Calculated properties

r2SCAN+D3(BJ) gives HfSnS4 [P-3m1] (on the lattice of HfTiS4) (remark: doubtful) a harmonic mean of the directional hole effective masses of 1.955 m₀.

DD-r2SCANH predicts that rubidium tantalum fluoride (RbTaF6) [#166] has a computed direct band gap of 12.50 eV and a median energy of optical excitations of 19.14 eV.

WC gives Si2CN4 [Aea2] (-4.5% biaxial strain in the (010) plane, other dimensions held) an average electron effective mass of 0.72 m₀.

revTPSS predicts that Mg2Zn3O5 [Imm2] (remark: doubtful) has a harmonic mean of the directional hole effective masses of 0.758 m₀.

hybrid DFT (HSE06) predicts that ordered In0.8Al0.2P0.2As0.8 [#8] has a computed energy band gap of 0.96 eV.

DFT (PBEsol) predicts that sodium mercury gallium sulfide (NaHg2GaS4) [#121] (biaxially strained by +2.25% in the (001) plane) has an average electron effective mass of 0.11 m₀.

hybrid DFT (HSE06) predicts that the Pt-Pd-Au compound PtPd2Au [#123] (biaxially strained by +3% in the (001) plane) has a density of states within about 0.2 eV of the Fermi energy of 0.900 states/eV per atom, an average Fermi velocity of 4.022 10⁵ m/s and a direction-averaged in-plane stress σip (positive for tension) of 2.549 GPa.

vdW-DF-cx gives the Ti-W-Mo-Al compound TiW2Mo4Al [#166] (R-3m site ordering, fraction of unlike pairs = 100%) a density of states within about 0.4 eV of the Fermi energy of 0.802 states/eV per atom.